| crystal | symmetry | system | functional | total spin-up minus spin-down population of the Ir atoms [electrons] | total spin-up minus spin-down population of the O atoms [electrons] | total spin-up minus spin-down population of the Ti atoms [electrons] |
|---|---|---|---|---|---|---|
| rutile titania | P42/mnm | iridium substituting for titanium, charge +2, spin 3/2, about D2h symmetry | DD-PBE0 on HSE06 geometries | 1.51 | 1.47 | 0.02 |